DFT results

Calculations on H diffusion along the Σ5 (001) twist grain boundary in bcc Mo with r2SCAN meta-GGA (remark: this method missed its lab check) yield an energy change on segregation from the lowest-energy site in bulk Mo (negative if energetically favourable) of -0.91 eV.